r²SCAN predicts that Mo₂YSiC (Cmcm) has a formation energy of -0.49 eV per atom.

r²SCAN gives MgGa2SnN4 (I-42m) a formation energy of -0.53 eV per atom.

r²SCAN predicts that PtNiS₂ (I4₁22) has a formation energy of -0.47 eV per atom.

r2SCAN+rVV10 predicts that Al₂Ga (P4/nmm) has a formation energy of 0.05 eV per atom.

r²SCAN predicts that Ni₂TcNb₅B₆ (Amm2) has a formation energy of -0.69 eV per atom.

r2SCAN+rVV10 gives LiTlGaSbO6 (R3) a formation energy of -1.64 eV per atom.

HSE06 predicts that MgPdCu2H4 (I-42m) has a formation energy of -0.15 eV per atom.

r²SCAN predicts that Hf₄Cr₃Na₂Si₃O₂₄ (P1) has a formation energy of -2.77 eV per atom.

r2SCANh gives RbK3Hg4Sb4Te10Se2 (Pm) a formation energy of -0.52 eV per atom.

r²SCAN predicts that BaSm2PtO5 (P4/mbm) has a formation energy of -2.92 eV per atom.

r²SCAN predicts that Ga₂SrBa₄Li₂P₄H₂S₂ (Imm2) has a formation energy of -1.21 eV per atom.

r²SCAN predicts that Sc₂CS (P6₃/mmc) has a formation energy of -1.54 eV per atom.